First-principles data

wurtzite AlN (P6₃mc, #186), Y incorporated on the Al sublattice complexed with B incorporated on the Al sublattice (Y_Al–B_Al), charge -1, Cs symmetry, atom: the defect's B, with 3 N and 2 Al as neighbours; r2SCAN; maximum eigenvalue of the atom's 3×3 on-site Hessian block (all other atoms frozen): 26.8 eV/Å²; on-site force constant along the intermediate principal axis (all other atoms fixed): 20.5 eV/Å²; smallest eigenvalue of the on-site force-constant matrix with all other atoms held fixed: 12.4 eV/Å²